Computed values

compound & system & method & remark & result \\
\hline
interstitial nitrogen impurity at the Σ5 (310)[001] symmetric tilt grain boundary of CsCl-type RuAl & lowest-energy interstitial site, one solute atom per 0.84 nm² & r²SCAN & not checked against measurements & E_segr vs interstitial solute in bulk RuAl (<0 = bound) -0.66 eV \\
interstitial C at the coincidence interface of RuAl(110) with N-terminated TiN(111) & areal solute density 1/1.64 nm⁻², commensurate 13:21 surface cells, θ = 11.3°, ε(TiN) = 1.7%, -1.2% & GGA-PBEsol & not checked against measurements; an idealized interface, with no sites tried inside the TiN & E_seg at the most stable site, relative to a bulk RuAl interstitial site (negative = bound) -0.33 eV \\